r2SCAN+rVV10 predicts that B2 thallous bromide has a cohesive energy of 2.87 eV per atom. As measured, TlBr (Pm-3m) has a cohesive energy of 2.4 eV per atom.

r2SCAN+rVV10 gives cubic YbCd6 in I23 a cohesive energy of 1.69 eV per atom.

DFT (r2SCAN) gives Ag7PbP3S12 in P21/c a cohesive energy of 3.28 eV per atom.

DFT (r2SCAN) predicts that tetragonal K2Ce(PO4)2 in I41/amd has a cohesive energy of 5.49 eV per atom.

DFT (r2SCAN) gives GaBr3 in P21/c a cohesive energy of 2.65 eV per atom. In the lab, GaBr3 (phase not stated) shows a cohesive energy of 2.64 eV per atom (heats of formation).

DFT (r2SCAN) gives Cs2AgSbCl6 double perovskite in Fm-3m a cohesive energy of 2.98 eV per atom.

r2SCAN+rVV10 gives Pb2NbO2(SeO3)2Cl in P21 a cohesive energy of 4.65 eV per atom.

r2SCAN+rVV10 predicts that tetragonal spinel zinc manganite has a cohesive energy of 4.90 eV per atom.

DFT (r2SCAN) predicts that cubic silicon hexaboride (SiB6) in Pm-3m has a cohesive energy of 5.47 eV per atom.

RPA predicts that hexagonal Pd2Ge (structure relaxed at the r²SCAN level) has a cohesive energy of 4.23 eV per atom.

DFT (r2SCAN) predicts that CsCl-type RhGa has a cohesive energy of 4.87 eV per atom.

DFT (r2SCAN) predicts that H-form phosphorus(V) oxide has a cohesive energy of 5.07 eV per atom. As measured, P4O10 (R3c) has a cohesive energy of 4.9512 eV per atom (hexagonal, 0 K).

DFT (r2SCAN) predicts that Ca3WO6 in P21/c has a cohesive energy of 6.19 eV per atom.

DFT (r2SCAN) predicts that orthorhombic rubidium titanyl phosphate (RbTiO(PO4)) in Pna21 has a cohesive energy of 5.72 eV per atom.

DFT (r2SCAN) predicts that Ni3S4 in Fd-3m has a cohesive energy of 4.17 eV per atom.

DFT (r2SCAN) gives α-NaFeO2-type KBiSe2 a cohesive energy of 2.97 eV per atom.

r2SCAN+rVV10 predicts that orthorhombic perovskite silver niobium oxide in Pbcm has a cohesive energy of 5.82 eV per atom.

DFT (r2SCAN) gives cubic indium monotelluride (InTe) in Fm-3m a cohesive energy of 2.72 eV per atom.

DFT (r2SCAN) predicts that hexagonal Sc5Si3 in P63/mcm has a cohesive energy of 5.08 eV per atom.

DFT (r2SCAN) predicts that cubic gadolinium hexaboride (GdB6) in Pm-3m has a cohesive energy of 6.36 eV per atom.

DFT (r2SCAN) gives L12 YPt3 in Pm-3m a cohesive energy of 6.33 eV per atom.

DFT (r2SCAN) predicts that NiO in Fm-3m has a cohesive energy of 4.91 eV per atom. Experiment gives it a cohesive energy of 4.7237 eV per atom (cubic, 0 K).

r2SCAN+rVV10 gives monoclinic KSi2P3 in C2/c a cohesive energy of 3.97 eV per atom.

r2SCAN+rVV10 predicts that K2Au2SnS4 in P-1 has a cohesive energy of 3.59 eV per atom.

r2SCAN+rVV10 predicts that α-boron suboxide has a cohesive energy of 6.57 eV per atom.

DFT (r2SCAN) gives orthorhombic Ba4B11O20F in Cmc21 a cohesive energy of 6.58 eV per atom.

RPA gives Heusler Pd2HfAl in Fm-3m (structure relaxed at the r²SCAN level) a cohesive energy of 5.00 eV per atom.

DFT (r2SCAN) predicts that zvyagintsevite (Pd3Pb) has a cohesive energy of 4.10 eV per atom.

DFT (r2SCAN) gives pyrite-type manganese ditelluride in Pa-3 a cohesive energy of 2.99 eV per atom.

RPA gives CsCl-type RuGa (structure relaxed at the r²SCAN level) a cohesive energy of 4.98 eV per atom.

DFT (r2SCAN) gives tetragonal HfAu2 in I4/mmm a cohesive energy of 5.00 eV per atom.

DFT (r2SCAN) gives tetragonal lanthanum tetraboride (LaB4) in P4/mbm a cohesive energy of 6.35 eV per atom.